Computed values

## Sn2Si3Ge in Cm
PET-OMAD-S (machine-learned potential) results
enthalpy of formation: 0.09 eV/atom

## ZnSiPAs in R3m
DFT (LDA) results
enthalpy of formation: -0.18 eV/atom